Computed values

Q: What does LAK on r2SCAN geometries give for a Zn atom (bonded to 4 O; 3.12 Å from the defect) at an O vacancy holding one H (charge +1; as H on metal; the missing O was bonded to 4 Zn; nearest metals Zn at 1.9 Å, Zn at 2.0 Å, Zn at 2.1 Å, Zn at 3.1 Å and Zn at 3.1 Å) in amorphous ternary oxide containing indium and zinc in a mole ratio of 1 to 5 (remark: such values missed their lab check; a learned potential made the glass)?
A: The ⁶⁷Zn NMR quadrupolar coupling parameter C_Q is 21.7 MHz.

Q: What does r2SCAN+rVV10//rev-vdW-DF2 give for the reaction Ni(iPr-dad)2(g) + Al(C2H5)3(g) → NiAl(s) + 2 iPr-dad(g) + 3/2 C2H4(g) + 3/2 C2H6(g) (iPr-dad: 1,4-diisopropyl-1,4-diazabutadiene) (remark: this method missed its lab check, putting depositions too far uphill)?
A: The ΔE_elec of reaction is -0.17 eV, the Δ_rG at 200 °C, p_i = 1 bar for every gas is -2.53 eV, the Δ_rG at 300 °C, p_i = 1 bar for every gas is -2.99 eV and the Δ_rG at 400 °C, p_i = 1 bar for every gas is -3.44 eV.